{"compound": "bare Cu(100)", "system": "ordered monolayer of the amine C6H7N (R-NH2 → RNH2*, R = phenyl), 5.26 molecules per nm², 2 per cell", "method": "BEEF-vdW on rev-vdW-DF2 geometries", "remark": "this kind of calculation missed its lab check; such changes were mostly too negative; not every molecule is bonded to the surface", "work function shift ΔΦ on coating [eV]": -1.49}
{"compound": "ferroelectric o-phase (Pca21) Hf0.5Zr0.5O2 (001) layer between two grounded W (110) contacts", "system": "8 cation planes thick, ordered alloy, bcc W strained to fit the film, abrupt single-domain model, polarization relative to cubic fluorite, Ta replacing the metal in the top electrode's first plane", "method": "r2SCAN+rVV10", "remark": "not checked against measurements; such voltages were far off in lab checks, mostly with the wrong sign", "V_built-in (top-electrode minus bottom-electrode electron barrier, zero electric displacement) [V]": -0.36}
{"compound": "near-interface Si dangling bond with three O back-bonds at SiO2/Si-strained Si0.5Ge0.5(001)", "system": "3.6 Å into the amorphous SiO2 from interface 2, total charge 0, reaction: Si-Cl + H2O → Si-OH + HCl", "method": "DFT (r2SCAN)", "remark": "one path at one site in one model; not checked against measurements", "ETS − EFS [eV]": 1.34}
{"compound": "HfZrO4", "space_group": "Pc", "system": "Mg_Hf-v_O associate, at an O site coordinated by 2 Hf and 1 Zr (mean distance 2.11 Å), magnetic moment 0 μB in charge state 0 and 1 μB in charge state -1", "method": "DFT (r2SCAN)", "remark": "the host also self-traps holes; such values missed their lab check", "emission FWHM at 0 K for hole capture in charge state -1 [eV]": 0.51}
{"compound": "hydroxyl-terminated wurtzite ZnO(0001) with bridging OH at a surface density of 5.6 nm⁻²", "system": "C atom (in C10H14InO4; bonded to 3 H and C; one of 4 alike) of the adsorbed product of the step O-H* + In(acac)3 → O-In(acac)2* + Hacac, areal coverage of 0.92 per square nanometer", "method": "PBEsol ΔSCF on r2SCAN+rVV10 geometries", "remark": "its lab check passed, but had no case like this; the slab has an unscreened polarization field; the slab's own field lowers the top's lines by roughly 0.2 eV against the substrate's; the product may have lower forms", "C 1s binding energy (referenced to the vacuum level of the adsorbate-free surface, calibrated to one measured line) [eV]": 288.97}
{"compound": "bare (001)-oriented monoclinic HfO2 surface", "system": "ordered monolayer of the sulfonic acid C6H6O3S (R-SO3H → RSO3* + H*, R = phenyl, H* on a surface anion), 3.79 × 10¹⁴ molecules/cm², 2 per cell", "method": "rev-vdW-DF2", "remark": "not checked against measurements; the surface may rebuild to a lower form", "energy change per molecule on reaction of the gas with the uncoated surface (negative if energy is released) [eV]": -2.91, "reaction energy per unit area relative to the uncoated surface and gas-phase molecules (negative = favorable) [eV/nm²]": -11.0}
{"compound": "Cl on O's site in amorphous In-Ga-Zn oxide (In:Ga:Zn = 4:1:1)", "system": "at an O site originally bonded to Ga at 2.00 Å, Zn at 2.07 Å, In at 2.27 Å, In at 2.30 Å, Fermi level at the conduction band minimum, against ½Cl2 and ½O2", "method": "HSE06 (relaxed in HSE06)", "remark": "a learned potential made the glass; not checked against measurements; one site in one model", "E_form, charge state +1 [eV]": 0.99}
{"compound": "near-interfacial V_O in an amorphous La2O3/HfO2 bilayer, both layers amorphous", "system": "z = 5.2 Å into a-HfO2 (z = 0 at interface 2), bonding neighbors: 3 Hf", "method": "hybrid DFT (HSE06)", "remark": "one site in one model; the glass itself may hold the carrier; this method missed its lab check", "(-1/-2) charge transition level above the a-La2O3 VBM [eV]": 4.31, "conduction band minimum of amorphous La2O3 minus the (-1/-2) charge transition level [eV]": 0.42, "(-1/-2) charge transition level above the a-HfO2 VBM [eV]": 5.06, "conduction band minimum of amorphous HfO2 minus the (-1/-2) charge transition level [eV]": 0.50}